| Formula | Symmetry | Functional | E$_{form}$ [eV/atom] |
|---|---|---|---|
| C15 CaPt$_2$ | - | PBE | -0.96 |
| Al$_3$As$_2$Sb | I-4m2, #119 | LDA | -0.34 |
| SiTaC2 | R-3m | PBEsol | 0.06 |
| TiNbMoAl5 | P4/mmm | r2SCAN | -0.32 |